DFT results

HfV2O7 (space group Pa-3) / r²SCAN+D3(BJ)-ATM / enthalpy of formation: -2.90 eV/atom